Simulation summary

compound & symmetry & case & theory & remark & result \\
\hline
γ-CuTi-type TiAg & - & (101) face, 13.5 Å film & rMS-RPBEl & doubtful & density of states within about 0.2 eV of the Fermi level 0.699 states/eV per atom \\
Hf1 Mn1 Sb2 & P-3m1 & (10-10) face, 6.9 Å film & PET-OMat-S (machine-learned potential) & - & surface energy 0.88 J/m2 \\